First-principles data

Within transition-state theory on r2SCAN+rVV10, dicarbonyl(cyclopentadienyl)(ethyl)ruthenium adsorbed on a full inhibitor layer of acetylacetone (enol) (bound by Hacac → C5H7O2* + ½ H2; 2.5 per nm²) on clean Ru(0001) surface (in-plane cell area 1.57 nm²) (remark: not checked against measurements; with estimated vibrations) is found to have a Arrhenius activation energy of molecular desorption (250 °C) of 0.70 eV, a log10 of the prefactor of molecular desorption in s⁻¹ (250 °C) of 17.9, a log10 of the rate constant of molecular desorption in s⁻¹ (150 °C) of 9.6, a log10 of the rate constant of molecular desorption in s⁻¹ (250 °C) of 11.2 and a log10 of the rate constant of molecular desorption in s⁻¹ (350 °C) of 12.3.
Tetrakis(dimethylamido)hafnium adsorbed on a full inhibitor layer of thiophene (bound by thiophene → C4H4S*; 2.7 per nm²) on clean W(110) surface (in-plane cell area 1.48 nm²) was studied in transition-state theory on r2SCAN+rVV10 (remark: not checked against measurements; with estimated vibrations), where its Arrhenius activation energy of molecular desorption (250 °C) equals 0.88 eV, its log10 of the prefactor of molecular desorption in s⁻¹ (250 °C) equals 19.1, its log10 of the rate constant of molecular desorption in s⁻¹ (150 °C) equals 8.6, its log10 of the rate constant of molecular desorption in s⁻¹ (250 °C) equals 10.7 and its log10 of the rate constant of molecular desorption in s⁻¹ (350 °C) equals 12.0.
Within transition-state theory on r2SCAN+rVV10, acetylacetone (enol) adsorbed on amorphous SiO2 with 4.1 OH per nm² (1.45 nm² cell) (remark: not checked against measurements; one patch of a glass that a learned potential made; the slab has a lower form) is found to have a Arrhenius activation energy of molecular desorption (250 °C) of 1.06 eV, a log10 of the prefactor of molecular desorption in s⁻¹ (250 °C) of 18.1, a log10 of the rate constant of molecular desorption in s⁻¹ (150 °C) of 5.5, a log10 of the rate constant of molecular desorption in s⁻¹ (250 °C) of 7.9, a log10 of the rate constant of molecular desorption in s⁻¹ (350 °C) of 9.5 and a log10 of the rate constant of molecular desorption in s⁻¹ (450 °C) of 10.7.
SiH2I2 adsorbed on bare TiN(100) (1.16 nm² cell) was studied in transition-state theory on r2SCAN+rVV10 (remark: not checked against measurements), where its Arrhenius activation energy of molecular desorption (250 °C) equals 2.49 eV, its log10 of the prefactor of molecular desorption in s⁻¹ (250 °C) equals 16.5, its log10 of the rate constant of molecular desorption in s⁻¹ (150 °C) equals -13.1, its log10 of the rate constant of molecular desorption in s⁻¹ (250 °C) equals -7.4, its log10 of the rate constant of molecular desorption in s⁻¹ (350 °C) equals -3.6 and its log10 of the rate constant of molecular desorption in s⁻¹ (450 °C) equals -0.8.
Within transition-state theory on rev-vdW-DF2//r2SCAN+rVV10, (2,4-dimethylpentadienyl)(ethylcyclopentadienyl)ruthenium adsorbed on a full inhibitor layer of butanal (bound by butanal → C4H8O*; 0.9 per nm²) on non-crystalline Si3N4 with 4.3 surface NH2 and 4.3 surface NH per square nanometer (in-plane cell area 1.16 nm²) (remark: not checked against measurements; crowded by its periodic images; one patch of a glass that a learned potential made; the slab has a lower form; with estimated vibrations) is found to have a Arrhenius activation energy of molecular desorption (250 °C) of 0.82 eV, a log10 of the rate constant of molecular desorption in s⁻¹ (150 °C) of 9.1, a log10 of the rate constant of molecular desorption in s⁻¹ (250 °C) of 11.0 and a log10 of the rate constant of molecular desorption in s⁻¹ (350 °C) of 12.2.
MoCl5 adsorbed on a full inhibitor layer of phenol (bound by phenol + OH* → C6H5O* + H2O; 3.6 per nm²), less one molecule per cell, on amorphous Al2O3 with 7.2×10¹⁴ OH/cm² (in-plane cell area 1.11 nm²) was studied in transition-state theory on HSE06-D3(BJ)//r2SCAN+rVV10 (remark: not checked against measurements; one patch of a glass that a learned potential made; the slab has a lower form; with estimated vibrations), where its Arrhenius activation energy of molecular desorption (400 °C) equals 1.50 eV, its log10 of the rate constant of molecular desorption in s⁻¹ (250 °C) equals 3.1, its log10 of the rate constant of molecular desorption in s⁻¹ (400 °C) equals 6.4 and its log10 of the rate constant of molecular desorption in s⁻¹ (550 °C) equals 8.4.
(cyclopentadienyl)tris(dimethylamido)hafnium adsorbed on a full inhibitor layer of trichloro(propyl)silane (bound by Si(nPr)Cl3 → SiC3H7Cl2* + Cl*; 2.0 per nm²) on clean Cu(111) surface (in-plane cell area 1.48 nm²) was studied in transition-state theory on optB88-vdW//r2SCAN+rVV10 (remark: not checked against measurements; with estimated vibrations), where its Arrhenius activation energy of molecular desorption (250 °C) equals 0.95 eV, its log10 of the rate constant of molecular desorption in s⁻¹ (150 °C) equals 7.8, its log10 of the rate constant of molecular desorption in s⁻¹ (250 °C) equals 10.0 and its log10 of the rate constant of molecular desorption in s⁻¹ (350 °C) equals 11.4.
Within transition-state theory on r2SCAN+rVV10, Mo(C6H6)2 adsorbed on hydroxylated monoclinic ZrO2(-111), with 4.5 bridging OH per nm² (1.33 nm² cell) (remark: not checked against measurements; a structure isn't fully relaxed) is found to have a Arrhenius activation energy of molecular desorption (250 °C) of 0.81 eV, a log10 of the prefactor of molecular desorption in s⁻¹ (250 °C) of 16.4, a log10 of the rate constant of molecular desorption in s⁻¹ (150 °C) of 6.8, a log10 of the rate constant of molecular desorption in s⁻¹ (250 °C) of 8.6, a log10 of the rate constant of molecular desorption in s⁻¹ (350 °C) of 9.9 and a log10 of the rate constant of molecular desorption in s⁻¹ (450 °C) of 10.7.
(cyclopentadienyl)tris(dimethylamido)hafnium adsorbed on a full inhibitor layer of butanoic acid (bound by nPrCOOH + OH* → C4H7O2* + H2O; 5.0 per nm²), less one molecule per cell, on amorphous HfO2 with 6.7×10¹⁴ OH/cm² (in-plane cell area 1.19 nm²) was studied in transition-state theory on r2SCAN+rVV10 (remark: not checked against measurements; one patch of a glass that a learned potential made; with estimated vibrations), where its Arrhenius activation energy of molecular desorption (250 °C) equals 0.86 eV, its log10 of the prefactor of molecular desorption in s⁻¹ (250 °C) equals 19.1, its log10 of the rate constant of molecular desorption in s⁻¹ (150 °C) equals 8.8, its log10 of the rate constant of molecular desorption in s⁻¹ (250 °C) equals 10.8 and its log10 of the rate constant of molecular desorption in s⁻¹ (350 °C) equals 12.1.
Within transition-state theory on rev-vdW-DF2//r2SCAN+rVV10, butyl(dimethylamino)dimethylsilane adsorbed on clean Mo(110) surface (in-plane cell area 1.12 nm²) (remark: this method missed its lab check on desorption; crowded by its periodic images) is found to have a Arrhenius activation energy of molecular desorption (250 °C) of 1.38 eV, a log10 of the rate constant of molecular desorption in s⁻¹ (150 °C) of 3.6, a log10 of the rate constant of molecular desorption in s⁻¹ (250 °C) of 6.7, a log10 of the rate constant of molecular desorption in s⁻¹ (350 °C) of 8.9 and a log10 of the rate constant of molecular desorption in s⁻¹ (450 °C) of 10.4.